Calculated properties

## Pt5Ge (C2/m), (110) surface, 13.4 Å film
r2SCAN+SOC results
work function: 5.4 eV